r2SCAN+rVV10 gives Gd–Ti co-doped polar o-phase Hf0.5Zr0.5O2 (Pca2_1) with Gd on 12.5% and Ti on 6.25% of cation sites, compensated by vacancies on 3.12% of O sites (fully relaxed, single Hf13Zr13Gd4Ti2O62 SQS) (remark: the polar phase is strongly distorted) a mean Born effective charge of Gd of 4.08 e, a mean Born effective charge of Hf of 5.23 e, a mean Born effective charge of Zr of 5.28 e, a mean Born effective charge of Ti of 4.87 e and a mean Born effective charge of O of -2.63 e.
r2SCAN+rVV10 gives tetragonal (P42/nmc) Hf0.5Zr0.5O2 with Gd on 6.25% of the cation sites and compensating vacancies on 1.56% of the O sites (clamped to the polar phase's (001) plane at 0% biaxial strain, in its own lowest orientation, one quasi-random Hf15Zr15Gd2O63 cell) (remark: the tetragonal cell is distorted, and is tetragonal only on average) a mean Born effective charge of Gd of 4.03 e, a mean Born effective charge of Hf of 5.23 e, a mean Born effective charge of Zr of 5.34 e and a mean Born effective charge of O of -2.65 e.
r2SCAN+rVV10 predicts that P42/nmc tetragonal ZrO2, Gd on 6.25% of cation sites, compensating O vacancies on 1.56% of O sites (in-plane lattice fixed to the polar phase's (111) plane at -3% biaxial strain, most stable orientation of this phase, one Zr30Gd2O63 special quasirandom structure) (remark: the tetragonal cell is distorted, and is tetragonal only on average) has a mean Born effective charge of Gd of 4.05 e, a mean Born effective charge of Zr of 5.29 e and a mean Born effective charge of O of -2.65 e.
r2SCAN+rVV10 gives tetragonal (P42/nmc) HfO2 with Gd on 6.25% of the cation sites and compensating vacancies on 1.56% of the O sites (clamped to the polar phase's (111) plane at 0% biaxial strain, in its own lowest orientation, one quasi-random Hf30Gd2O63 cell) (remark: the tetragonal cell is distorted, and is tetragonal only on average) a mean Born effective charge of Gd of 4.04 e, a mean Born effective charge of Hf of 5.21 e and a mean Born effective charge of O of -2.61 e.
r2SCAN+rVV10 gives monoclinic (P21/c) Hf0.5Zr0.5O2 with Gd on 3.12% of the cation sites and F on 1.56% of the anion sites (stress-free, one quasi-random Zr16Hf15GdO63F cell) a mean Born effective charge of Gd of 3.98 e, a mean Born effective charge of Hf of 5.17 e, a mean Born effective charge of Zr of 5.25 e, a mean Born effective charge of O of -2.60 e and a mean Born effective charge of F of -1.53 e.
r2SCAN+rVV10 predicts that Pca2₁ HfO2 with Gd on 12.5% and Nb on 12.5% of the cation sites (fully relaxed, single Hf24Gd4Nb4O64 SQS) has a mean Born effective charge of Gd of 4.05 e, a mean Born effective charge of Hf of 5.26 e, a mean Born effective charge of Nb of 6.20 e and a mean Born effective charge of O of -2.61 e.
r2SCAN+rVV10 gives polar orthorhombic (Pca21) HfO2 with Gd on 12.5% of the cation sites, Si on 6.25% of the cation sites and compensating vacancies on 3.12% of the O sites (stress-free, one quasi-random Hf26Gd4Si2O62 cell) (remark: the polar phase is strongly distorted) a mean Born effective charge of Gd of 4.01 e, a mean Born effective charge of Hf of 5.13 e, a mean Born effective charge of Si of 3.68 e and a mean Born effective charge of O of -2.53 e.
r2SCAN+rVV10 predicts that Gd/Nb co-substituted ZrO2 (monoclinic, P21/c) with cation fractions of 3.12% and 3.12%, respectively (fully relaxed, single Zr30GdNbO64 SQS) has a mean Born effective charge of Gd of 4.02 e, a mean Born effective charge of Zr of 5.32 e, a mean Born effective charge of Nb of 6.25 e and a mean Born effective charge of O of -2.65 e.
r2SCAN+rVV10 gives Gd-doped polar orthorhombic ZrO2 (Pca2₁) with Gd on 6.25% of cation sites and charge-compensating vacancies on 1.56% of O sites (fully relaxed, single Zr30Gd2O63 SQS) a mean Born effective charge of Gd of 4.06 e, a mean Born effective charge of Zr of 5.35 e and a mean Born effective charge of O of -2.68 e.
r2SCAN+rVV10 predicts that tetragonal (P42/nmc) Hf0.5Zr0.5O2 with Gd on 6.25% of the cation sites, Ce on 3.12% of the cation sites and compensating vacancies on 1.56% of the O sites (stress-free, one quasi-random Zr15Hf14Gd2CeO63 cell) has a mean Born effective charge of Gd of 4.07 e, a mean Born effective charge of Hf of 5.26 e, a mean Born effective charge of Zr of 5.39 e, a mean Born effective charge of Ce of 5.30 e and a mean Born effective charge of O of -2.67 e.
r2SCAN+rVV10 gives cation–anion co-doped tetragonal ZrO2 (P42/nmc) with Gd on 6.25% of cation sites and F on 3.12% of anion sites (fully relaxed, single Zr30Gd2O62F2 SQS) a mean Born effective charge of Gd of 4.06 e, a mean Born effective charge of Zr of 5.41 e, a mean Born effective charge of O of -2.70 e and a mean Born effective charge of F of -1.59 e.
r2SCAN+rVV10 predicts that P42/nmc tetragonal Hf0.5Zr0.5O2, Gd on 12.5% of cation sites, compensating O vacancies on 3.12% of O sites (in-plane lattice fixed to the polar phase's (001) plane at 0% biaxial strain, most stable orientation of this phase, one Hf14Zr14Gd4O62 special quasirandom structure) (remark: the tetragonal cell is distorted, and is tetragonal only on average) has a mean Born effective charge of Gd of 4.05 e, a mean Born effective charge of Hf of 5.24 e, a mean Born effective charge of Zr of 5.32 e and a mean Born effective charge of O of -2.65 e.